Simulation summary

r2SCAN+rVV10 gives pyridine adsorbed on hydroxylated monoclinic HfO2(001), with 7.6 bridging OH per nm² (non-dissociative adsorption, θ = 0.95 nm⁻²) a shortest adsorbate–surface N–Hf distance of 2.42 Å.